{"formula": "Li4MgP2", "sg": "R-3m", "xc": "r2SCAN", "computed E_g^dir [eV]": 1.268}